Computed values

r2SCAN+U predicts that Br6Mn15O20 [Fm-3m] has a 3d orbital population per Mn atom (occupied states) of 4.9, an occupied Mn 3d band centre relative to the VBM of -4.06 eV, a 2p orbital population per O atom (occupied states) of 5.0, an occupied O 2p band centre relative to the VBM of -3.95 eV, a 4p orbital population per Br atom (occupied states) of 5.5 and an occupied Br 4p band centre relative to the VBM of -2.08 eV.
r2SCAN+U+rVV10 predicts that Ag2Br6CdMn [R3] has a distance to the convex hull of 43 meV per atom and a mass density of 5.41 g/cc.
r2SCAN+U predicts that F11OV4 [P1] has a hole eff. mass (10° from [110]) of 6.7 m_e, a hole eff. mass (10° from [1−10]) of 8.8 m_e and a hole mass 7° off the ab-plane normal of 14 m_e.
DFT (r2SCAN) predicts that AmBa2GdO6 [Fm-3m] has a mean Bader basin volume V_Bader of Ba of 24.7 Å³, a mean Bader basin volume V_Bader of Gd of 13.7 Å³, a mean Bader basin volume V_Bader of Am of 13.9 Å³ and a mean Bader basin volume V_Bader of O of 14.9 Å³.
DFT (r2SCAN) predicts that HfIrNi4 [F-43m] has a magnetic moment at the Hf site of -0.11 Bohr magnetons, a magnetic moment at the Ni site of 0.43 Bohr magnetons and a magnetic moment at the Ir site of 0.32 Bohr magnetons.
r2SCAN+rVV10 predicts that AgAuBaSb2 [P4/nmm] has a 5s orbital population per Sb atom (occupied states) of 1.8, a normalized first moment of the occupied Sb 5s projected density of states about EF of -9.40 eV, a 5p orbital population per Sb atom (occupied states) of 4.0 and a normalized first moment of the occupied Sb 5p projected density of states about EF of -2.96 eV.
DFT (r2SCAN) gives CoIr2MnTa2Zn2 [P-4m2] an interband ε2 at 0.5 eV of 32, an interband ε2 at 0.75 eV of 37, an interband ε2 at 1 eV of 28, an interband ε2 at 1.25 eV of 18, an interband ε2 at 1.5 eV of 20 and an interband ε2 at 2 eV of 18.
DFT (r2SCAN) predicts that OsV [Pm-3m] has a real part of the dielectric constant at a wavelength of 633 nm of 12 and an imaginary part of the dielectric constant at a wavelength of 633 nm of 26.
DFT (r2SCAN) gives Mg5Sn2 [Cmcm] an interband ε2 at 3 eV of 13 and an interband ε2 at 5 eV of 2.8.
r2SCAN+U+rVV10 predicts that CoO8Re2 [P-3m1] has a Vzz at the Co nucleus of 10.3 ×10²¹ V/m², an EFG asymmetry parameter η at the Co site of 0.00, a size of the Co NMR quadrupolar coupling CQ of 105 MHz, a highest ν_NQR(Co) of 22.4 MHz, a Vzz at the Re nucleus of 3.27 ×10²¹ V/m² and an EFG asymmetry parameter η at the Re site of 0.00.
DFT (r2SCAN) predicts that BaCa2IrLa [P4/mmm] has an interband ε2 at 0.5 eV of 38, an interband ε2 at 0.75 eV of 28, an interband ε2 at 1 eV of 21, an interband ε2 at 1.25 eV of 19, an interband ε2 at 1.5 eV of 14 and an interband ε2 at 2 eV of 14.
r2SCAN+rVV10 gives BeRbTe3Ti [P2_1/m] a mean atomic volume of 30 Å3/atom.
r2SCAN+rVV10 shifted to the HSE06 gap predicts that C4H16ClN8NpO6 [C2/c] has a n∞ of 1.61, a high-frequency dielectric constant of 2.61, a refractive index n (λ = 589 nm) of 1.63, a long-wavelength birefringence of 0.096, an optical birefringence at 589 nm of 0.098 and a νd of 61.
r2SCAN+rVV10 shifted to the HSE06 gap predicts that AgBr6KOs [P312] has a n(E ⊥ c) at 589 nm of 1.35 and a n (E ∥ c, λ = 589 nm) of 2.02.
DFT (r2SCAN) predicts that Y2Cu3Ag [P4mm] has a mean imaginary part of the interband dielectric function from 800 to 2500 nm of 16.
DFT (r2SCAN) gives B2Ce3N3Ni2 [I4/mmm] a mean Bader effective charge QB of Ce of 1.75 e, a mean Bader effective charge QB of Ni of -0.16 e, a mean Bader effective charge QB of B of 0.42 e and a mean Bader effective charge QB of N of -1.91 e.